the gas-phase dissociative ionization e⁻ + Rh(MeCp)(CO)2 → Rh(MeCp)(CO) + CO⁺ + 2 e⁻ / ωB97M-V//ωB97X-D3(BJ) (remark: not checked against measurements; a ground state's spin is unsure) / thermochemical threshold energy at 0 K: 16.31 eV
gas-phase dissociative ionization e⁻ + Si(iPr)Cl2 → Si(iPr)Cl⁺ + Cl + 2 e⁻ / r2SCAN-D4//ωB97X-D3(BJ) (remark: not checked against measurements) / thermochemical threshold energy at 0 K: 11.61 eV
gas-phase dissociative electron attachment e⁻ + VMe2 → VMe + CH3⁻ / ωB97M-V//ωB97X-D3(BJ) (remark: not checked against measurements) / thermochemical threshold energy at 0 K: 2.41 eV
the gas-phase dissociative electron attachment e⁻ + InCl(OH2) → In(OH2) + Cl⁻ / B2GP-PLYP-D3(BJ)//ωB97X-D3(BJ) (remark: not checked against measurements) / thermochemical threshold energy at 0 K: 1.12 eV
e + MoO(NH2)2 → NH2 + MoO(NH2)+ + 2e (dissociative ionization, gas phase) / PBE0-D3(BJ)//ωB97X-D3(BJ) (remark: not checked against measurements; a ground state's spin is unsure) / thermochemical threshold energy at 0 K: 11.07 eV
the gas-phase dissociative ionization e⁻ + MoOCl(NEtMe) → MoCl(NEtMe) + O⁺ + 2 e⁻ / r2SCAN-D4//ωB97X-D3(BJ) (remark: not checked against measurements; a ground state's spin is unsure) / thermochemical threshold energy at 0 K: 20.35 eV
the gas-phase dissociative ionization e⁻ + Hthd → (CH3)3CCCHC(O)C(CH3)3 + OH⁺ + 2 e⁻, parent molecule: 2,2,6,6-tetramethyl-3,5-heptanedione (enol) / ωB97M-V//ωB97X-D3(BJ) / thermochemical threshold energy at 0 K: 18.16 eV
the gas-phase dissociative ionization e⁻ + RhCp(NCMe) → RhCp⁺ + MeCN + 2 e⁻, NCMe: acetonitrile / r2SCAN-D4//ωB97X-D3(BJ) (remark: not checked against measurements) / thermochemical threshold energy at 0 K: 7.86 eV
gas-phase dissociative ionization e⁻ + V(iPr)Cl3 → V(iPr)Cl2⁺ + Cl + 2 e⁻ / ωB97M-V//ωB97X-D3(BJ) (remark: not checked against measurements) / thermochemical threshold energy at 0 K: 11.40 eV
dissociative ionization of gas-phase TaHCl2 by electron impact to give TaCl2⁺ + H + 2e⁻ / ωB97M-V//ωB97X-D3(BJ) (remark: not checked against measurements) / thermochemical threshold energy at 0 K: 10.87 eV
gas-phase dissociative ionization e⁻ + WMe4 → WMe3 + CH3⁺ + 2 e⁻ / B2GP-PLYP-D3(BJ)//ωB97X-D3(BJ) (remark: not checked against measurements) / thermochemical threshold energy at 0 K: 12.78 eV
dissociative electron ionisation of isolated FeBr(CO)3 (products: FeBr(CO)2, CO⁺, 2 e⁻) / r2SCAN-D4//ωB97X-D3(BJ) (remark: not checked against measurements; a ground state's spin is unsure) / thermochemical threshold energy at 0 K: 15.17 eV
gas-phase dissociative ionization e⁻ + AlMe2(OSiMe3) → AlMe(OSiMe3) + CH3⁺ + 2 e⁻ / B2GP-PLYP-D3(BJ)//ωB97X-D3(BJ) (remark: not checked against measurements) / thermochemical threshold energy at 0 K: 13.23 eV
gas-phase electron-impact dissociative ionization RhF(CO)3 + e⁻ → F⁺ + Rh(CO)3 + 2e⁻ / PBE0-D3(BJ)//ωB97X-D3(BJ) (remark: not checked against measurements) / thermochemical threshold energy at 0 K: 21.57 eV
gas-phase dissociative ionization e⁻ + IrCp(NCMe) → Ir(NCMe) + Cp⁺ + 2 e⁻, NCMe: acetonitrile / PBE0-D3(BJ)//ωB97X-D3(BJ) (remark: not checked against measurements) / thermochemical threshold energy at 0 K: 11.74 eV
formation of the loosely bound complex CF2ICF2⁻ and a free I atom by DEA to CF2ICF2I in the gas phase, parent molecule: tetrafluoro-1,2-diiodoethane / B2GP-PLYP-D3(BJ)//ωB97X-D3(BJ) (remark: not checked against measurements) / thermochemical threshold energy at 0 K: -0.96 eV
dissociative electron attachment to gas-phase Te(SiH3)Cl yielding Cl⁻ and Te(SiH3) / r2SCAN-D4//ωB97X-D3(BJ) (remark: not checked against measurements) / thermochemical threshold energy at 0 K: -1.07 eV
dissociative ionization of gas-phase SiCl3(SH) by electron impact to give SiCl2(SH)⁺ + Cl + 2e⁻ / PBE0-D3(BJ)//ωB97X-D3(BJ) (remark: not checked against measurements) / thermochemical threshold energy at 0 K: 11.98 eV
gas-phase dissociative electron attachment e⁻ + V(O)Me3 → VMe3 + O⁻ / B2GP-PLYP-D3(BJ)//ωB97X-D3(BJ) (remark: not checked against measurements) / thermochemical threshold energy at 0 K: 5.95 eV
polar dissociation of an isolated (CH2SiH3)2 molecule to SiH3CH2CH2SiH2⁺ and H⁻ by electron impact, parent molecule: 1,4-disilabutane / B2GP-PLYP-D3(BJ)//ωB97X-D3(BJ) (remark: not checked against measurements) / thermochemical threshold energy at 0 K: 9.53 eV
dissociative electron attachment to gas-phase NbOF yielding F⁻ and NbO / ωB97M-V//ωB97X-D3(BJ) (remark: not checked against measurements) / thermochemical threshold energy at 0 K: 2.52 eV
polar dissociation of an isolated NOI molecule to NO⁺ and I⁻ by electron impact / ωB97M-V//ωB97X-D3(BJ) (remark: not checked against measurements) / thermochemical threshold energy at 0 K: 6.84 eV
the gas-phase dissociative ionization e⁻ + Ru(chd) → Ru + chd⁺ + 2 e⁻, chd: 1,3-cyclohexadiene / CCSD(T)//ωB97X-D3(BJ) (remark: not checked against measurements; some of this molecule's thresholds have a large triples correction; an atom's spin-orbit lowering may be too small) / thermochemical threshold energy at 0 K: 10.75 eV
e + CoCl2(AsH3) → AsH3 + CoCl2+ + 2e (dissociative ionization, gas phase) / r2SCAN-D4//ωB97X-D3(BJ) (remark: not checked against measurements) / thermochemical threshold energy at 0 K: 10.55 eV
the gas-phase dissociative ionization e⁻ + CF3CH2CHF2 → CF3CH2CHF⁺ + F + 2 e⁻, parent molecule: 1,1,1,3,3-pentafluoropropane / ωB97M-V//ωB97X-D3(BJ) / thermochemical threshold energy at 0 K: 13.50 eV
gas-phase dissociative ionization e⁻ + MeN=CH2 → CH3NCH + H⁺ + 2 e⁻, parent molecule: N-methylmethanimine / CCSD(T)//ωB97X-D3(BJ) / thermochemical threshold energy at 0 K: 17.71 eV
gas-phase dissociative electron attachment e⁻ + MoPhF5 → MoPhF4 + F⁻ / B2GP-PLYP-D3(BJ)//ωB97X-D3(BJ) (remark: not checked against measurements) / thermochemical threshold energy at 0 K: -0.33 eV
gas-phase dissociative electron attachment e⁻ + WOCl4(NHMe2) → WCl4(NHMe2) + O⁻ / r2SCAN-D4//ωB97X-D3(BJ) (remark: not checked against measurements) / thermochemical threshold energy at 0 K: 4.58 eV
gas-phase ion-pair formation e⁻ + SbMe2 → SbMe⁺ + CH3⁻ + e⁻ / PBE0-D3(BJ)//ωB97X-D3(BJ) (remark: not checked against measurements) / thermochemical threshold energy at 0 K: 10.30 eV
gas-phase electron-impact dissociative ionization SnH2Br + e⁻ → H⁺ + SnHBr + 2e⁻ / r2SCAN-D4//ωB97X-D3(BJ) (remark: not checked against measurements) / thermochemical threshold energy at 0 K: 15.30 eV
the gas-phase dissociative ionization e⁻ + Te(CF3)2 → Te(CF3) + CF3⁺ + 2 e⁻ / r2SCAN-D4//ωB97X-D3(BJ) (remark: not checked against measurements) / thermochemical threshold energy at 0 K: 11.16 eV
gas-phase dissociative electron attachment e⁻ + SnCl2(OEt) → SnCl(OEt)⁻ + Cl / B2GP-PLYP-D3(BJ)//ωB97X-D3(BJ) (remark: not checked against measurements) / thermochemical threshold energy at 0 K: 0.68 eV